Simulation summary

WC-type ruthenium monoboride, T = 600 K | r2SCAN | median free path (heat carriers) 30 nm | median speed (heat carriers) 3.5 km/s | median lifetime (heat carriers) 8.3 ps
Be2PN3 (Cmc2_1, No. 36), T = 600 K | r2SCAN | median free path (heat carriers) 36 nm | median speed (heat carriers) 6.7 km/s | median lifetime (heat carriers) 5.0 ps
ScGe2 (Cmcm), at 600 K | r2SCAN | median free path (heat carriers) 15 nm | median speed (heat carriers) 2.8 km/s | median lifetime (heat carriers) 5.2 ps
Al2CaSrSi2N6 (P1, No. 1), T = 600 K | r2SCAN | median free path (heat carriers) 53 nm | median speed (heat carriers) 4.6 km/s | median lifetime (heat carriers) 8.4 ps